Computed values

r²SCAN run on Ba2Si3O8 (space group P21), -1.5% biaxial strain in the (001) plane (remark: without LO-TO splitting) finished: top optical phonon = 1167 cm⁻¹
PBEsol run on Fe2AgMg3 (space group P4/mmm) (remark: without LO-TO splitting) finished: top optical phonon = 285 cm⁻¹
PET-OMat-S (machine-learned potential) run on strontium hexafluorotitanate (space group Fm-3m) (remark: without LO-TO splitting) finished: top optical phonon = 617 cm⁻¹
PET-OMat-S (machine-learned potential) run on Zn5SSe3Te (space group R3m) (remark: without LO-TO splitting) finished: top optical phonon = 208 cm⁻¹
optB88-vdW run on SrGa2As2 (space group P63/mmc) (remark: without LO-TO splitting) finished: top optical phonon = 272 cm⁻¹
rVV10 run on C2H3AuClN (space group P21/m), at a pressure of 0.5 GPa (remark: without LO-TO splitting) finished: top optical phonon = 3026 cm⁻¹
SevenNet-0+D3(BJ) (machine-learned potential) run on CsPbGeO3F (space group P-6m2) (remark: without LO-TO splitting) finished: top optical phonon = 797 cm⁻¹
rVV10 run on C13H16Ru (space group P-1), at a pressure of 2 GPa (remark: without LO-TO splitting) finished: top optical phonon = 3144 cm⁻¹